Calculated properties

wurtzite gallium(III) nitride, gallium-site boron (BGa), charge +1, C3v symmetry, local vibrational mode: the 6th highest of 6, 2-fold degenerate, in a phonon gap; r²SCAN; share of the mode's kinetic energy (on an N 1.53 Å from the defect's B, the higher in share of 2 such): 0.21; share of the mode's kinetic energy (on an N 1.54 Å from the defect's B): 0.20; share of the mode's kinetic energy (on an N 1.53 Å from the defect's B, the lower in share of 2 such): 0.20; share of the mode's kinetic energy (on the defect's B): 0.20